Q: What does transition-state theory on optB88-vdW//r2SCAN+rVV10 give for the reaction Ru(EtCp)2 → C14H17Ru* + H* (by C-H scission; Ru(EtCp)2 = bis(ethylcyclopentadienyl)ruthenium) at a full inhibitor layer of trichloro(propyl)silane (bound by Si(nPr)Cl3 → SiC3H7Cl2* + Cl*; 2.0 per nm²) on clean Cu(111) (1.48 nm² supercell, gas pressure 10 Pa) (remark: not checked against measurements; an unconfirmed saddle; the inhibitors move aside, over an unknown barrier; with estimated vibrations)?
A: The E_a(from adsorbed state, 250 °C) in the Arrhenius rate law is 1.26 eV, the log10 of the rate constant from the adsorbed state in s⁻¹ at 250 °C is 1.7, the log10 of the rate constant of the reverse reaction in s⁻¹ at 250 °C is 12.1 and the log10 of the reaction probability per impingement at T = 250 °C is -7.1.

Q: What does transition-state theory on HSE06-D3(BJ)//r2SCAN+rVV10 give for the reaction CH3O3S* + H2 → MeSO3H + H* at a full inhibitor layer of methanesulfonic acid (bound by MeSO3H + OH* → CH3SO3* + H2O; 0.7 per nm²) on methylated amorphous SiO2 (a model of SiOCH), with 2.8 Si-CH3 and 1.4 OH per nm² (1.45 nm² cell, gas at 10 Pa) (remark: r2SCAN+rVV10 missed its lab check on layers' densities and losses; one patch of a glass that a learned potential made; the slab may have a lower form)?
A: The E_a(from adsorbed state, 250 °C) in the Arrhenius rate law is 1.76 eV, the log10 of the rate constant from the adsorbed state in s⁻¹ at 250 °C is -8.1, the log10 of the rate constant of the reverse reaction in s⁻¹ at 250 °C is 2.5, the Arrhenius-form activation energy for release of the gaseous product from the surface at 250 °C is 0.49 eV, the log10 of the desorption rate constant of the gaseous product in s⁻¹ at 250 °C is 11.5 and the log10 of the reaction probability per impingement at T = 250 °C is -19.8.

Q: What does transition-state theory on r2SCAN+rVV10 give for the reaction N-H* + Hf(OiPr)4 → N-Hf(OiPr)3* + iPrOH (Hf(OiPr)4 = tetraisopropoxohafnium) at a full inhibitor layer of acetic acid (bound by AcOH + NH2* → C2H3O2* + NH3; 4.3 per nm²) on a-Si3N4 with an areal density of 4.3 per nm² for NH2 and 4.3 per nm² for NH (1.16 nm² supercell, gas pressure 10 Pa) (remark: not checked against measurements; crowded by its periodic images; its edge-sharing tetrahedra may be unusually reactive; one patch of a glass that a learned potential made; the slab has a lower form; with estimated vibrations)?
A: The E_a(from adsorbed state, 250 °C) in the Arrhenius rate law is 1.61 eV, the log10 of the prefactor of the reaction from the adsorbed state in s⁻¹ at 250 °C is 13.1 and the log10 of the rate constant from the adsorbed state in s⁻¹ at 250 °C is -2.4.

Q: What does transition-state theory on optB88-vdW//r2SCAN+rVV10 give for the reaction [C2H5O]* + Hf(OtBu)4 → OtBu* + [C2H5O]Hf(OtBu)3 (Hf(OtBu)4 = tetrakis(tert-butoxo)hafnium) at a full inhibitor layer of ethanol (bound by EtOH + OH* → C2H5O* + H2O; 5.9 per nm²) on amorphous HfO2 with 6.7 OH per nm² (1.19 nm² cell, gas at 10 Pa) (remark: not checked against measurements; crowded by its periodic images; from a constrained structure, not a true saddle; one patch of a glass that a learned potential made; the constraint may raise the top; with estimated vibrations)?
A: The E_a(from adsorbed state, 250 °C) in the Arrhenius rate law is 2.91 eV and the log10 of the rate constant from the adsorbed state in s⁻¹ at 250 °C is -19.3.

Q: What does transition-state theory on optB88-vdW//r2SCAN+rVV10 give for the reaction Ru(EtCp)2 → C14H17Ru* + H* (by C-H scission; Ru(EtCp)2 = bis(ethylcyclopentadienyl)ruthenium) at a full inhibitor layer of hexamethyldisilazane (bound by SiMe3(NHSiMe3) → Si2C6H18N* + ½ H2; 1.9 per nm²) on clean Ru(0001) (1.57 nm² supercell, gas pressure 10 Pa) (remark: not checked against measurements; with estimated vibrations)?
A: The E_a(from adsorbed state, 250 °C) in the Arrhenius rate law is 0.97 eV, the log10 of the rate constant from the adsorbed state in s⁻¹ at 250 °C is 3.5, the log10 of the rate constant of the reverse reaction in s⁻¹ at 250 °C is 10.0 and the log10 of the reaction probability per impingement at T = 250 °C is -7.0.

Task: estimate the transition-state theory on rev-vdW-DF2//r2SCAN+rVV10 result for the reaction [CH3O3S]* + Mo(CO)6 → [CH3O3S]Mo(CO)5* + CO at a full inhibitor layer of methanesulfonic acid (bound by MeSO3H → CH3SO3* + ½ H2; 6.1 per nm²), less one molecule per cell, on clean W(110) (1.48 nm² supercell, gas pressure 10 Pa) (remark: not checked against measurements; with estimated vibrations).
Answer: E_a(from adsorbed state, 250 °C) in the Arrhenius rate law 1.30 eV, log10 of the rate constant from the adsorbed state in s⁻¹ at 250 °C -2.5, log10 of the rate constant of the reverse reaction in s⁻¹ at 250 °C 4.5 and log10 of the reaction probability per impingement at T = 250 °C -17.0

Q: What does transition-state theory on r2SCAN+rVV10 give for the reaction Ru(EtCp)2 → C14H17Ru* + H* (by C-H scission, and then H2O leaves to the gas; Ru(EtCp)2 = bis(ethylcyclopentadienyl)ruthenium) at a full inhibitor layer of acetylacetone (enol) (bound by Hacac + OH* → C5H7O2* + H2O; 2.8 per nm²), less one molecule per cell, on Cu native-oxide surrogate, Cu2O(100) with 5.6 bridging OH per square nanometer (1.43 nm² supercell, gas pressure 10 Pa) (remark: not checked against measurements; with estimated vibrations)?
A: The E_a(from adsorbed state, 250 °C) in the Arrhenius rate law is 1.44 eV, the log10 of the prefactor of the reaction from the adsorbed state in s⁻¹ at 250 °C is 13.5, the log10 of the rate constant from the adsorbed state in s⁻¹ at 250 °C is -0.3, the log10 of the rate constant of the reverse reaction in s⁻¹ at 250 °C is 2.9 and the log10 of the reaction probability per impingement at T = 250 °C is -10.8.

Q: What does transition-state theory on ωB97M-V//r2SCAN+rVV10 give for the reaction OH* + BuSH → SBu* + H2O (BuSH = butanethiol) on Si0.5Ge0.5(100), with OH on each dimer's Si and H on its Ge, on alternate sides of the row (1.22 nm² cell, gas at 10 Pa) (remark: r2SCAN+rVV10 missed its lab check on sticking probabilities; one random arrangement of the alloy; with estimated vibrations)?
A: The E_a(from adsorbed state, 250 °C) in the Arrhenius rate law is 1.44 eV, the log10 of the rate constant from the adsorbed state in s⁻¹ at 250 °C is -2.3, the log10 of the rate constant of the reverse reaction in s⁻¹ at 250 °C is -0.4 and the log10 of the reaction probability per impingement at T = 250 °C is -14.2.

Task: estimate the transition-state theory on rev-vdW-DF2//r2SCAN+rVV10 result for the reaction Ru(EtCp)2 → C14H17Ru* + H* (by C-H scission; Ru(EtCp)2 = bis(ethylcyclopentadienyl)ruthenium) at a full inhibitor layer of acetic acid (bound by AcOH → C2H3O* + O* + ½ H2; 3.9 per nm²), less one molecule per cell, on clean Mo(110) (1.54 nm² supercell, gas pressure 10 Pa) (remark: not checked against measurements; with estimated vibrations).
Answer: E_a(from adsorbed state, 250 °C) in the Arrhenius rate law 0.72 eV, log10 of the rate constant from the adsorbed state in s⁻¹ at 250 °C 5.9, log10 of the rate constant of the reverse reaction in s⁻¹ at 250 °C 11.2 and log10 of the reaction probability per impingement at T = 250 °C -3.3

Q: What does transition-state theory on r2SCAN+rVV10 give for the reaction MoCl5 → MoCl5* (between the inhibitors) at a full inhibitor layer of aniline (bound by aniline → C6H6N* + ½ H2; 4.5 per nm²) on bare (100) face of TiN (1.78 nm² supercell, gas pressure 10 Pa) (remark: not checked against measurements; from a constrained structure, not a true saddle; its electronic state is in doubt; the adsorbed precursor is ionized, so this holds only at about one per cell; the top may be a constrained point on the way into the layer; with estimated vibrations)?
A: The E_a(from adsorbed state, 400 °C) in the Arrhenius rate law is 1.25 eV, the log10 of the prefactor of the reaction from the adsorbed state in s⁻¹ at 400 °C is 12.2, the log10 of the rate constant from the adsorbed state in s⁻¹ at 400 °C is 2.8 and the log10 of the site-normalized forward reaction rate in s⁻¹ at 400 °C, treating the reaction as irreversible is -1.9.

Task: estimate the transition-state theory on HSE06-D3(BJ)//r2SCAN+rVV10 result for the reaction O-H* + HfI4 → O-HfI3* + HI on hydroxylated m-ZrO2(-111) surface (4.5 bridging OH/nm²) (1.33 nm² supercell, gas pressure 10 Pa) (remark: r2SCAN+rVV10 missed its lab check on sticking probabilities; a lower path may exist; includes a rearrangement of the surface; other bonds change too).
Answer: E_a(from adsorbed state, 250 °C) in the Arrhenius rate law 1.27 eV and log10 of the rate constant from the adsorbed state in s⁻¹ at 250 °C 0.9

Task: estimate the transition-state theory on rev-vdW-DF2//r2SCAN+rVV10 result for the reaction Cl* + SiMe3(NMe2) → NMe2* + SiMe3Cl (SiMe3(NMe2) = (dimethylamino)trimethylsilane) on Si(100)-(2×1):Cl with one Cl per dimer atom (1.18 nm² supercell, gas pressure 10 Pa) (remark: this method missed its lab check on sticking probabilities; a higher saddle may lie on the way).
Answer: E_a(from adsorbed state, 250 °C) in the Arrhenius rate law 1.88 eV, log10 of the rate constant from the adsorbed state in s⁻¹ at 250 °C -9.3, log10 of the rate constant of the reverse reaction in s⁻¹ at 250 °C -9.3 and log10 of the reaction probability per impingement at T = 250 °C -23.0

Q: What does transition-state theory on HSE06-D3(BJ)//r2SCAN+rVV10 give for the reaction MoCl4* + H2 → MoHCl3* + HCl on amorphous TiO2 with 4.1 OH per square nanometre, following O-H* + MoCl5 → O-MoCl4* + HCl (1.46 nm² supercell, gas pressure 10 Pa) (remark: not checked against measurements; one patch of a glass that a learned potential made)?
A: The E_a(from adsorbed state, 250 °C) in the Arrhenius rate law is 1.06 eV, the log10 of the rate constant from the adsorbed state in s⁻¹ at 250 °C is 1.7, the log10 of the rate constant of the reverse reaction in s⁻¹ at 250 °C is 12.4, the Arrhenius-form activation energy for release of the gaseous product from the surface at 250 °C is 0.50 eV, the log10 of the desorption rate constant of the gaseous product in s⁻¹ at 250 °C is 10.6 and the log10 of the reaction probability per impingement at T = 250 °C is -13.0.

Q: What does transition-state theory on r2SCAN+rVV10 give for the reaction Ru(EtCp)2 → C14H17Ru* + H* (by C-H scission; Ru(EtCp)2 = bis(ethylcyclopentadienyl)ruthenium) at a full inhibitor layer of butanethiol (bound by BuSH → C4H9S* + ½ H2; 6.1 per nm²), less one molecule per cell, on bare Co(0001) (1.47 nm² cell, gas at 10 Pa) (remark: not checked against measurements; an unconfirmed saddle; with estimated vibrations)?
A: The E_a(from adsorbed state, 250 °C) in the Arrhenius rate law is 1.51 eV, the log10 of the prefactor of the reaction from the adsorbed state in s⁻¹ at 250 °C is 13.1, the log10 of the rate constant from the adsorbed state in s⁻¹ at 250 °C is -1.5, the log10 of the rate constant of the reverse reaction in s⁻¹ at 250 °C is 9.6 and the log10 of the reaction probability per impingement at T = 250 °C is -15.2.

Q: What does transition-state theory on HSE06-D3(BJ)//r2SCAN+rVV10 give for the reaction O-H* + MoO2Cl2 → O-MoO2Cl* + HCl at a full inhibitor layer of methanesulfonic acid (bound by MeSO3H + OH* → CH3SO3* + H2O; 3.6 per nm²), less one molecule per cell, on a-Al2O3 with a surface OH coverage of 7.2 per nm² (1.11 nm² supercell, gas pressure 10 Pa) (remark: not checked against measurements; one patch of a glass that a learned potential made; the slab has a lower form; with estimated vibrations)?
A: The E_a(from adsorbed state, 400 °C) in the Arrhenius rate law is 1.23 eV, the log10 of the rate constant from the adsorbed state in s⁻¹ at 400 °C is 4.0 and the log10 of the reaction probability per impingement at T = 400 °C is -3.5.

Task: estimate the transition-state theory on HSE06-D3(BJ)//r2SCAN+rVV10 result for the reaction O-H* + HfCl4 → O-HfCl3* + HCl at a full inhibitor layer of acetic acid (bound by AcOH + OH* → C2H3O2* + H2O; 3.4 per nm²) on W native oxide, modeled as a-WO3 with 4.1 OH/nm² (1.46 nm² supercell, gas pressure 10 Pa) (remark: not checked against measurements; from a constrained structure, not a true saddle; one patch of a glass that a learned potential made; with estimated vibrations).
Answer: E_a(from adsorbed state, 250 °C) in the Arrhenius rate law 1.68 eV, log10 of the rate constant from the adsorbed state in s⁻¹ at 250 °C -2.6, log10 of the rate constant of the reverse reaction in s⁻¹ at 250 °C 3.6 and log10 of the reaction probability per impingement at T = 250 °C -7.4

Q: What does transition-state theory on HSE06-D3(BJ)//r2SCAN+rVV10 give for the reaction [C4H9S]* + Ru(tmm)(CO)3 → [C4H9S]Ru(tmm)(CO)2* + CO (Ru(tmm)(CO)3 = tricarbonyl(trimethylenemethane)ruthenium) at a full inhibitor layer of butanethiol (bound by BuSH + OH* → C4H9S* + H2O; 5.2 per nm²), less one molecule per cell, on a-InGaZnO4 with a surface OH coverage of 6.9 per nm² (1.16 nm² supercell, gas pressure 10 Pa) (remark: not checked against measurements; an unconfirmed saddle; one patch of a glass that a learned potential made; the slab has a lower form; with estimated vibrations)?
A: The E_a(from adsorbed state, 250 °C) in the Arrhenius rate law is 2.30 eV, the log10 of the rate constant from the adsorbed state in s⁻¹ at 250 °C is -9.3, the log10 of the rate constant of the reverse reaction in s⁻¹ at 250 °C is 9.2 and the log10 of the reaction probability per impingement at T = 250 °C is -23.2.

Task: estimate the transition-state theory on optB88-vdW//r2SCAN+rVV10 result for the reaction MoCl5 → MoCl4* + Cl* on bare Ir(111) (1.02 nm² cell, gas at 10 Pa) (remark: r2SCAN+rVV10 missed its lab check on sticking probabilities).
Answer: E_a(from adsorbed state, 250 °C) in the Arrhenius rate law 0.18 eV, log10 of the rate constant from the adsorbed state in s⁻¹ at 250 °C 11.1, log10 of the rate constant of the reverse reaction in s⁻¹ at 250 °C 9.4 and log10 of the site-normalized forward reaction rate in s⁻¹ at 250 °C, treating the reaction as irreversible 4.1